La2Ni6AlSi (space group C2/m) was studied in r²SCAN, where its quadrupole coupling size (Al) equals 12.4 MHz, its highest NQR line (Al) equals 3.64 MHz, its field gradient Vzz (Si) equals -3.02 ×10²¹ V/m² and its field gradient's asymmetry (Si) equals 0.64. Cr$_4$NbSc (space group #216) was studied in r²SCAN, where its permittivity at 633 nm (ε1) equals 1.3 and its permittivity at 633 nm (ε2) equals 34.